Computed values

Q: What does DFT-HSE06 give for monoclinic Mn$_{3}$Cu$_{2}$IrSi$_{6}$ (C2/m)?
A: The volume is 11.4 Å³/atom.